Calculated properties

We ran r2SCAN on neutral V_N in B13C3N12 (P-3m1) and found that its change of the net moment by a vacancy is 0.00 μB.
We ran r2SCAN on neutral V_N in TiSrN2 (P4/nmm) and found that its change of the net moment by a vacancy is 0.00 μB.